[GGA-PBE] CaSnZr2O6 (space group Pmm2), on the lattice of SrSnZr2O6: average nearest-neighbor distance ⟨dNN⟩ = 2.112 Å, average Ca-site bond length (8 nearest neighbors) = 2.659 Å
[rev-vdW-DF2] ZnS (space group P6_222, no. 180) (remark: doubtful): average nearest-neighbor distance ⟨dNN⟩ = 2.381 Å
[PBE+D3(BJ)] SbInSe2Te (space group R3m, no. 160), on the lattice of SbGaSe2Te: average nearest-neighbor distance ⟨dNN⟩ = 2.814 Å, average In-site bond length (6 nearest neighbors) = 2.849 Å
[r²SCAN] Sn6SeTe5 (space group P2/m, no. 10), on the lattice of Pb6SeTe5: average nearest-neighbor distance ⟨dNN⟩ = 3.209 Å, average Sn-site bond length (6 nearest neighbors) = 3.239 Å